Calculated properties

Compound  Space group  Theory  Film extinction coefficient at 248 nm  n_film(248 nm)
Sn3Te2Se  Pnma, orthorhombic  r2SCAN+rVV10 with the gap of HSE06, with independent particles  2.73  1.49
MgFe2O4  P4122, tetragonal  r2SCAN with the gap of HSE06, with independent particles  1.14  2.15
HfVBr6  R3, rhombohedral  r2SCAN+U with the gap of HSE06, with independent particles  0.76  2.63
Sc3IrSi3  Pnma, orthorhombic  r2SCAN, with independent particles  2.18  2.37
Cr8Tc  I4/mmm, tetragonal  r2SCAN, with independent particles  3.61  1.63
KSrBi2O6  I-42m  r2SCAN, with independent particles  0.89  1.99
Ta4FeGe  P4/mcc, tetragonal  r2SCAN, with independent particles  2.52  2.47
LuNi2O4  Fd-3m  r2SCAN, with independent particles  0.82  2.42
Sc8As4S3  C2/m, monoclinic  r2SCAN, with independent particles  1.72  2.20
Tm2CdPb3  Cmmm  r2SCAN, with independent particles  2.51  1.47
L12-ordered Cu3Ag  -  r2SCAN, with independent particles  2.01  1.26
Th3UN6  R-3  r2SCAN with the gap of HSE06, with independent particles  1.12  3.08
Ca2Sn3O8  C2/m, monoclinic  r2SCAN with the gap of HSE06, with independent particles  0.09  2.12
La2Cu2Tl  Cmmm, orthorhombic  r2SCAN, with independent particles  2.13  1.35
Sc2ZnN  Cmcm  r2SCAN, with independent particles  1.67  2.36
V6MnGe  Pm-3, cubic  r2SCAN, with independent particles  3.03  1.77